Co2Sb2TeS (space group P2_1, monoclinic) was studied in r2SCAN meta-GGA, where its formation enthalpy equals -0.23 eV per atom.

NbWB (space group Cmcm, orthorhombic) was studied in r2SCAN meta-GGA, where its formation enthalpy equals -0.55 eV per atom.

Within PBEsol+D3(BJ), Ba2ZnNAs (space group P2_1/m, monoclinic) is found to have a formation enthalpy of -0.97 eV per atom.

Within TM, CsPbI2Cl (space group Pmn2_1, orthorhombic) (remark: doubtful: it includes the strain energy of another functional's geometry) is found to have a formation enthalpy of -1.38 eV per atom.

Y3Ag8 (space group C2/m) was studied in MACE-MPA-0 (machine-learned potential), where its formation enthalpy equals -0.25 eV per atom.

Within MACE-MPA-0+D3(BJ) (machine-learned potential), AlGa4NP4 (space group P1, triclinic) is found to have a formation enthalpy of -0.45 eV per atom.

Within r2SCAN+rVV10, CaMnOS (space group Cmc2_1, orthorhombic) (remark: not the ground state; doubtful: it includes the strain energy of another functional's geometry) is found to have a formation enthalpy of -2.22 eV per atom.

Pb4ZnSn3Se4Te4 (space group C2/m, monoclinic) was studied in MACE-MPA-0 (machine-learned potential), where its formation enthalpy equals -0.37 eV per atom.

Within vdW-DF2, Mn8FeCoPt6 (space group Fmmm, orthorhombic) (remark: not the ground state; doubtful: it includes the strain energy of another functional's geometry) is found to have a formation enthalpy of -0.08 eV per atom.

Within r2SCAN meta-GGA, La2Ni (space group C2/m, monoclinic) (remark: doubtful: it relaxed to a cell whose proportions differ from the given one's by over 8%) is found to have a formation enthalpy of -0.19 eV per atom.

Within r2SCAN+D3(BJ), a two-dimensional structure of AlPS4 (space group C2/m, monoclinic) (1 layer) is found to have a formation enthalpy of -0.70 eV per atom.

Within SevenNet-l3i5 (machine-learned potential), BaPtTe (space group P6_3/mmc, hexagonal) is found to have a formation enthalpy of -1.16 eV per atom.

Within rVV10, a two-dimensional structure of P2WO8 (space group P-3m1, trigonal) (1 layer) is found to have a formation enthalpy of -2.04 eV per atom.

Sc6P2As3Sb (space group C2/m) was studied in WC (remark: doubtful: it includes the strain energy of another functional's geometry), where its formation enthalpy equals -1.40 eV per atom.

RaAgSF (space group P4/nmm, tetragonal) was studied in DFT (PBEsol), where its formation enthalpy equals -1.99 eV per atom.

Within DFT (PBEsol), Y8P4TeSe3 (space group Imm2) is found to have a formation enthalpy of -1.79 eV per atom.

UBiTe (space group P4/nmm) was studied in r2SCAN meta-GGA (remark: doubtful: it includes the strain energy of another functional's geometry), where its formation enthalpy equals -0.77 eV per atom.

Within r2SCAN+rVV10, Nb4NiInC2 (space group P-6m2, hexagonal) is found to have a formation enthalpy of -0.46 eV per atom.

Within SCAN+rVV10, In5Cl3I2 (space group C2/m) (remark: doubtful: it includes the strain energy of another functional's geometry) is found to have a formation enthalpy of -0.79 eV per atom.

K2HSBr (space group P2_1/m, monoclinic) was studied in mBEEF (remark: doubtful: it includes the strain energy of another functional's geometry), where its formation enthalpy equals -1.37 eV per atom.

Fe2CoNi4 (space group I4/mmm, tetragonal) was studied in r2SCAN+rVV10 (remark: doubtful: it includes the strain energy of another functional's geometry), where its formation enthalpy equals -0.02 eV per atom.

Within PET-OMat-S (machine-learned potential), MgLa4Ru (space group F-43m) is found to have a formation enthalpy of -0.21 eV per atom.

K3GaH6 (space group Fm-3m) was studied in SG4, where its formation enthalpy equals -0.05 eV per atom.

La5As4Bi (space group R-3m) was studied in r2SCAN meta-GGA, where its formation enthalpy equals -1.73 eV per atom.

Within SevenNet-l3i5 (machine-learned potential), Mo2Ru4CuAl (space group R-3m, rhombohedral) is found to have a formation enthalpy of -0.23 eV per atom.

Ca4Pt4Si3Ge (space group R3, rhombohedral) was studied in DFT (PBEsol), where its formation enthalpy equals -0.95 eV per atom.

Within DFT (PBEsol), Ca2Cu3O5 (space group Cmmm) is found to have a formation enthalpy of -1.58 eV per atom.

HfRhCuZn (space group F-43m, cubic) was studied in DFT (PBEsol), where its formation enthalpy equals -0.41 eV per atom.

In2PBi (space group I-42d) was studied in r2SCAN meta-GGA, where its formation enthalpy equals -0.19 eV per atom.

gamma-ZrH was studied in DFT (PBEsol), where its formation enthalpy equals -0.50 eV per atom.

Within DFT (PBEsol), Sc3PTe (space group P2_1/m, monoclinic) is found to have a formation enthalpy of -1.17 eV per atom.

Sc3RhNi2SiGe2 (space group Amm2) was studied in AM05 (remark: doubtful: it includes the strain energy of another functional's geometry), where its formation enthalpy equals -0.94 eV per atom.